Compound  Space group  System  Functional  Result
double perovskite Ca$_3$TeO$_6$  -  hole carriers  HSE06 + SOC  S (900 K, doping 1e+18 cm⁻³) 856 μV/K; S (900 K, doping 1e+19 cm⁻³) 658 μV/K; S (900 K, doping 1e+20 cm⁻³) 459 μV/K; S (900 K, doping 1e+21 cm⁻³) 260 μV/K
Ba$_2$CdUO$_6$  Fm-3m  -  r2SCAN + SOC  intrinsic σ/τ at 900 K 0.00088 ×10¹⁸ per Ω m s